First-principles data

underdense amorphous InGaZnO4 of density 5.24 g/cm³, In atom (neighbours O at 2.01, 2.06, 2.11 and 2.17 Å; nearest metal In at 3.39 Å), melt-quench model no. 2, without defects / LAK ΔSCF on r2SCAN geometries (remark: not checked against measurements; a learned potential made the glass) / In 3d core-level binding energy shift relative to the In average in the defect-free film 0.11 eV